Calculated properties

Formula, Space group, Case, Theory, Remark, Result
hexagonal NiBaS3, P6_3/mmc, -, PET-OMAD-S (machine-learned potential), -, min. optical phonon freq. at Γ (imag. as negative) 37.36 cm-1
rhombohedral ordered Ga0.8Al0.2As0.6Sb0.4, R3m, -, PET-MAD-S 1.6 (machine-learned potential), -, min. optical phonon freq. at Γ (imag. as negative) 40.22 cm-1
orthorhombic HfTiZrN3, Imm2, -, DFT-PBEsol, -, min. optical phonon freq. at Γ (imag. as negative) 152.8 cm-1; λ 0.792; mean free path of electrons at 300 K 3.941 nm
cubic CdCo3N, Pm-3m, -, DFT-r2SCAN, -, min. optical phonon freq. at Γ (imag. as negative) 157.2 cm-1
tetragonal Sr2GeO4, I4/mmm, -, DFT-r2SCAN, -, "min. optical phonon freq. at Γ (imag. as negative) 131.9 cm-1; mean κ_lat (T = 300 K) 9.960 W/m·K; lattice thermal conductivity perpendicular to the c axis at 300 K 10.62 W/m·K; c-axis phonon thermal conductivity κph at T = 300 K 8.648 W/m·K; isotopically pure lattice thermal conductivity κ_pure at 300 K, averaged over x, y and z 10.02 W/m·K"
tetragonal Cu4Si, I4/m, -, DFT-PBEsol, -, min. optical phonon freq. at Γ (imag. as negative) 132.2 cm-1
tetragonal ZrKCs2OBr5, I4mm, -, DFT-PBEsol, -, min. optical phonon freq. at Γ (imag. as negative) -32.00 cm-1; ⟨ε∞⟩ 3.114; mean long-wavelength refractive index 1.765; refractive index difference ne − no -0.044
trigonal Cd2MgS3, P-3m1, (0001) plane strained biaxially by -1.5%, DFT-r2SCAN, -, "min. optical phonon freq. at Γ (imag. as negative) 79.58 cm-1; mean κ_lat (T = 300 K) 2.658 W/m·K; lattice thermal conductivity perpendicular to the c axis at 300 K 2.753 W/m·K; c-axis phonon thermal conductivity κph at T = 300 K 2.468 W/m·K; isotopically pure lattice thermal conductivity κ_pure at 300 K, averaged over x, y and z 2.673 W/m·K"
BeHg3S4, I-42m, "+1% biaxial strain in the (001) plane, other dimensions held", DFT-HSE06, -, min. optical phonon freq. at Γ (imag. as negative) 35.20 cm-1
orthorhombic ZnNiPdCa2, Imm2, external pressure of 5 GPa, DFT-r2SCAN, -, min. optical phonon freq. at Γ (imag. as negative) 108.2 cm-1
orthorhombic CrSc5, Cmmm, -, DFT-r2SCAN, not the ground state, min. optical phonon freq. at Γ (imag. as negative) 56.45 cm-1
rhombohedral ordered CdS0.25Se0.25Te0.5, R-3m, external pressure of 1.5 GPa, DFT-PBEsol, -, min. optical phonon freq. at Γ (imag. as negative) 43.34 cm-1
tetragonal AlLa3O, P4/mmm, -, DFT-HSE06, -, min. optical phonon freq. at Γ (imag. as negative) 65.35 cm-1
hexagonal Ni2Ge, P6_3/mmc, (11-20) plane strained biaxially by -0.5%, DFT-HSE06, -, min. optical phonon freq. at Γ (imag. as negative) 96.23 cm-1
orthorhombic ordered InP0.25As0.5Sb0.25, Pmm2, -, DFT-PBEsol, -, "min. optical phonon freq. at Γ (imag. as negative) 39.43 cm-1; isotopically pure lattice thermal conductivity κ_pure at 300 K, averaged over x, y and z 11.27 W/m·K"
tetragonal BiY2O2, I4/mmm, uniaxial strain ∥ [100]: +1.5%, DFT-HSE06, -, min. optical phonon freq. at Γ (imag. as negative) 57.09 cm-1